crystal, symmetry, system, functional, surface formation energy [J/m2]
InGaSe2, P4/mmm, "(110) surface, 5.8 Å film", GGA-PBE, 0.1